When Sn$_{2}$SbVO$_{6}$ in Amm2 is calculated with LDA+U, the calculated smallest direct gap is 1.226 eV.
We ran PBEsol on TiP in Fm-3m and found that its density of states within about 0.2 eV of the Fermi level is 0.622 states/eV per atom, its mean Fermi velocity is 5.264 10⁵ m/s, its shear modulus (Hill average) is 88.95 GPa, its Young's modulus (Hill average) is 222.5 GPa, its elastic constant C11 is 362.7 GPa and its elastic constant C12 is 41.58 GPa.
We ran PBEsol on Ag3Se2 in P-421m and found that its volume is 22.1 Å³ per atom.
We ran WC on Si2COS in Cc (-2.4% uniaxial strain along [010], other dimensions held) (remark: doubtful) and found that its mean electron effective mass is 0.63 electron masses.